Simulation summary

When the reaction Al(N(CH3)2)I* → AlI* + N(CH3)2* on Al-terminated D023-ZrAl3(110) is calculated with rev-vdW-DF2, the Al-N distance in the transition state (breaking bond) is 3.13 Å, the magnitude of the transition state's imaginary frequency (rigid slab) is 123 cm-1, the net Bader charge on the adsorbate in the transition state is -0.99 e and the zero-point correction to the forward barrier is -0.04 eV.

When the dmap (1-dimethylamino-2-propoxide) elimination step Al(dmap)I2* → AlI₂* + dmap* on Al-terminated Ni₂Al₃(101̄1) (dmap: 1-dimethylamino-2-propoxide) is calculated with rev-vdW-DF2 (remark: the barrier may be far too high, as the path may not begin at the reactant's lowest pose; DFT didn't follow the whole path; further bonds break past the saddle), the Al-N distance in the transition state (breaking bond) is 3.22 Å, the magnitude of the transition state's imaginary frequency (rigid slab) is 75 cm-1, the net Bader charge on the adsorbate in the transition state is -1.76 e and the zero-point correction to the forward barrier is -0.05 eV.

We ran rev-vdW-DF2 on the reaction AlH3(N(CH3)3)* → AlH3* + N(CH3)3* on Al/Ni-terminated NiAl(110) precovered with 3.0 Me-amd per nm² (1.64 nm² cell, Me-amd: N,N'-dimethylacetamidinate) (remark: getting through the layer probably has a higher barrier) and found that its Al-N distance in the transition state (breaking bond) is 2.68 Å, its magnitude of the transition state's imaginary frequency (rigid slab) is 36 cm-1, its net Bader charge on the adsorbate in the transition state is 0.27 e and its zero-point correction to the forward barrier is 0.01 eV.